r²SCAN+rVV10 run on TiMoReS6 (Cm, #8), nanosheet, 2 layers finished: electronic DOS in a window of about ±0.2 eV centered on the Fermi energy = 0.181 states/eV per atom
r2SCAN meta-GGA run on Ca2Cu3Ga2 (C2/m), Sn substituting for Ga, 1 in 8 finished: substitution energy E_sub = 0.15 eV